First-principles data

formula	space group	case	measured	functional	remark	specific surface energy [J m-2]
L12 Pd3Ti (111)	-	4.5 Å film	-	WC	doubtful: it includes the strain energy of another functional's geometry	1.83
WTi2Si6 (001)	C222, #21	6.5 Å film	-	DFT (r2SCAN)	doubtful: it includes the strain energy of another functional's geometry	2.07
LaCu2Si2	I4/mmm	(100) surface, 8.2 Å film	-	DFT (PBE)	doubtful: it includes the strain energy of another functional's geometry	1.42
AgCoSi4 (11-20)	R-3m, #166	7.6 Å film	-	SevenNet-0 (machine-learned potential)	-	0.74
LaCu2Ge2	I4/mmm	(100) surface, 8.4 Å film	-	SevenNet-0 (machine-learned potential)	-	0.95
Al4GaAs5 (100)	Imm2, #44	4.0 Å film	-	DFT (r2SCAN)	doubtful: it includes the strain energy of another functional's geometry	0.67
NbTaAsP (010)	Imm2, #44	5.1 Å film	-	DFT (PBEsol)	-	2.84
LaIrP	I41md	(110) surface, 4.4 Å film	-	r²SCAN+D3(BJ)-ATM	doubtful: it includes the strain energy of another functional's geometry	1.30
Ga2AlN3	Immm	(010) surface, 4.2 Å film	-	DFT-LDA	-	1.29
AlBN2 (010)	Cm, #8	8.1 Å film	-	DFT-LDA	doubtful: it includes the strain energy of another functional's geometry	1.93
VNbN2 (11-20)	P3m1, #156	9.2 Å film	-	PET-OMat-S (machine-learned potential)	-	1.20
TiHfO4 (010)	P2_1/m, #11	7.3 Å film	-	MACE-MPA-0 (machine-learned potential)	-	0.51
PbSrTe2 (11-20)	R-3m, #166	4.7 Å film	-	DFT (PBE)	-	0.28
InGaAlP3	C2221	(110) surface, 10.6 Å film	-	DFT (r2SCAN)	-	1.44
CsTlClI	P4mm	(110) surface, 6.8 Å film	-	DFT-LDA	doubtful: it includes the strain energy of another functional's geometry	0.12
Al2ScP3 (11-20)	P-6m2, #187	7.2 Å film	-	DFT (PBE)	doubtful: it includes the strain energy of another functional's geometry	0.85
Au3AgIn	P3m1	(11-20) surface, 9.2 Å film	-	PBE+D3(BJ)	doubtful: it includes the strain energy of another functional's geometry	1.04
Al2AsBi (11-20)	P3m1, #156	12.8 Å film	-	DFT (PBE)	-	0.31
Sn2CGe	P3m1	(11-20) surface, 3.9 Å film	-	PET-MAD-S 1.6 (machine-learned potential)	-	0.46
bcc Ta (001)	-	13.3 Å film	Ta (Im-3m): mean surface energy 2.5 J/m² (at the melting point)	EAM (force field)	-	2.28
SnInAg (11-20)	P3m1, #156	6.9 Å film	-	r²SCAN+D3(BJ)	doubtful: it includes the strain energy of another functional's geometry	0.59
wurtzite AlN (10-10)	-	10.8 Å film	-	rVV10	doubtful: it includes the strain energy of another functional's geometry	2.43
hexagonal MgCsCl3 (11-20)	P6_3/mmc, #194	7.4 Å film	-	DFT (PBE)	-	0.13
GaAuPAs (11-20)	R3m, #160	7.8 Å film	-	PET-OMAD-S (machine-learned potential)	-	0.53
Hg2STe (11-20)	R3m, #160	6.6 Å film	-	MACE-MPA-0 (machine-learned potential)	-	0.09
β-Si3N4 (0001)	P6_3/m, #176	7.3 Å film	Si3N4 (phase not stated): mean surface energy 1.8 J/m² (clean powder surface)	PBE+D3(BJ)	doubtful: it includes the strain energy of another functional's geometry	3.04
monoclinic HfO2 (010)	P2_1/c, #14	10.3 Å film	-	DFT (PBEsol)	-	2.75
SnRbCsBr6 (110)	F-43m, #216	7.9 Å film	-	DFT (PBE)	-	0.06
pyrite PdSe2 (100)	-	12.4 Å film	-	DFT (PBEsol)	-	0.35
Ni6Ge2P (10-10)	P-62m, #189	5.3 Å film	-	DFT (PBEsol)	-	1.91
NiLaBN (100)	P4/nmm, #129	3.8 Å film	-	DFT (r2SCAN)	doubtful: it includes the strain energy of another functional's geometry	1.56
SnCu2Ag (010)	P2_1/m, #11	4.5 Å film	-	revPBE	-	0.81